## Sc3Zn2AlN (Fd-3m, no. 227)
DFT-PBEsol results
D_calc: 4.75 g/cm³
decomposition energy (negative if stable): -4 meV/atom
DOS at EF: 0.55 per eV per atom

## Hf3N4 (C2/m, no. 12)
DFT-r2SCAN results
total magnetic moment per atom: 0.00 μB/atom